Simulation summary

* RhAg (space group Pm-3m): TPSS atomic volume 15.6 Å3/atom
* YNbP2 (space group R-3m): HSE06 hybrid DFT atomic volume 18.6 Å3/atom
* ordered Ge0.75Si0.25 (space group P-4m2), under 2 GPa pressure: HSE06 hybrid DFT calculated electronic band gap 1.03 eV
* SiGeO4 (space group Cc), +0.8% biaxial strain in the (001) plane: r2SCAN meta-GGA lowest q = 0 optical phonon frequency ν_opt (minus sign if imaginary) 30.78 cm-1, ⟨ε_∞⟩ 2.331, orientationally averaged refractive index in the long-wavelength limit 1.527
* Au2LaCaAs2 (space group P-3m1): r2SCAN-L DOS within ~0.2 eV of E_F 0.418 states/eV per atom
* Ca2SiO4 (space group Fddd): r2SCAN meta-GGA (remark: doubtful) hole effective mass (harmonic mean over directions) 1.661 m_0
* Mg2SiSe4 (space group Fd-3m): r2SCAN meta-GGA calculated electronic band gap 0.58 eV
* Bi3AgS6 (space group P-1), uniaxial strain ∥ [010]: +1.6%, transverse dimensions constant: PET-OMat-S (machine-learned potential) (remark: without LO-TO splitting) ω_max(Γ) 294 cm-1
* SrPdAuSi2 (space group I-4m2), +1.2% uniaxial strain along [110]: r2SCAN+SOC atomic volume 19.1 Å3/atom
* AuPt2La (space group P4/mmm): HSE06 hybrid DFT atomic volume 19.4 Å3/atom
* SnTe (space group R-3m), (0001)-plane biaxial strain: +1.5%, cell clamped out of plane: optB88-vdW (remark: doubtful: differences from other cells or methods may come from unequal k-meshes, smearings or other settings) lowest q = 0 optical phonon frequency ν_opt (minus sign if imaginary) 37.50 cm-1
* Y2AsN (space group P4/mmm), under 5 GPa pressure: vdW-DF3-opt2 lowest q = 0 optical phonon frequency ν_opt (minus sign if imaginary) -150.5 cm-1